DFT results

Calculations on the (001) surface of orthorhombic CaGaAs (Pnma) with r²SCAN yield a γ_surf of 0.70 J m⁻².
With r²SCAN, we obtain for the (221) surface of tetragonal HfFe₄As₂ (P4₂/mnm) a γ_surf of 1.31 J m⁻².
With r²SCAN, we obtain for the (110) surface of cubic Zr₃Cu₃C (Fd-3m) a γ_surf of 2.04 J m⁻².
Calculations on the (0001) surface of hexagonal Ba₃MnN₃ (P6₃/m) with r²SCAN yield a γ_surf of 0.49 J m⁻².
Calculations on the (101) surface of orthorhombic POClF₂ (Pnma) with r2SCAN+rVV10 yield a γ_surf of 0.09 J m⁻².
Calculations on the (11-22) surface of hexagonal Ti₅Sn₃ (P6₃/mcm) with r²SCAN yield a γ_surf of 1.57 J m⁻².
Calculations on the (001) surface of orthorhombic Ba₃GaGe₃ (Imm2) with r²SCAN yield a γ_surf of 0.30 J m⁻².
With r²SCAN, we obtain for the (31-2) surface of Fe4AlGe (C2/m) a γ_surf of 1.62 J m⁻².
Calculations on the (111) surface of orthorhombic Ti₁₀Ga₃Sb₃ (Fmm2) with r²SCAN yield a γ_surf of 1.60 J m⁻².
Calculations on the (110) surface of monoclinic Ag₂Al₂Te₃S (C2) with r2SCAN+rVV10 yield a γ_surf of 0.45 J m⁻².
Calculations on the (11-1) surface of triclinic Au₂BrCl₃ (P-1) with r2SCAN+rVV10 yield a γ_surf of 0.25 J m⁻².
Calculations on the (100) surface of AuGa2 (Fm-3m) with r²SCAN yield a γ_surf of 0.86 J m⁻².
With r²SCAN, we obtain for the (02-21) surface of rhombohedral B₆As (boron subarsenide) (R-3m) (remark: may be polar) a γ_surf of 2.73 J m⁻².
Calculations on the (111) surface of cubic ZnRh₂O₄ (zinc rhodate) (Fd-3m) with r²SCAN yield a γ_surf of 1.75 J m⁻².
With r²SCAN, we obtain for the (301) surface of tetragonal KAg₉Zn₂ (I4₁/amd) a γ_surf of 0.82 J m⁻².
Calculations on the (-211) surface of triclinic SrBi₆V₄O₂₀ (P-1) with r²SCAN (remark: perhaps lowered by a distortion) yield a γ_surf of 0.48 J m⁻².
With r²SCAN, we obtain for the (0001) surface of hexagonal TiMnSn₄ (P6₂22) a γ_surf of 0.74 J m⁻².
Calculations on the (211) surface of tetragonal KInSe₂ (I-42d) with r2SCAN+rVV10 yield a γ_surf of 0.49 J m⁻².
With r²SCAN, we obtain for the (010) surface of orthorhombic LiPtZn₃ (Cmcm) a γ_surf of 1.09 J m⁻².
With r2SCAN+rVV10, we obtain for the (010) surface of orthorhombic Bi₂O₂S (bismuth oxysulphide) (Pnnm) (remark: may be polar) a γ_surf of 1.55 J m⁻².
Calculations on the (130) surface of orthorhombic Ba₂MgP₂ (Cmc2₁) with r2SCAN+rVV10 yield a γ_surf of 0.71 J m⁻².
With r²SCAN, we obtain for the (010) surface of monoclinic CoTeO₄ (P2₁/c) a γ_surf of 1.09 J m⁻².
Calculations on the (201) surface of orthorhombic VO (vanadium(II) oxide) (Pmmn) with r²SCAN yield a γ_surf of 1.91 J m⁻².
With r²SCAN, we obtain for the (110) surface of cubic Ti₂NbPd (Fm-3m) a γ_surf of 2.02 J m⁻².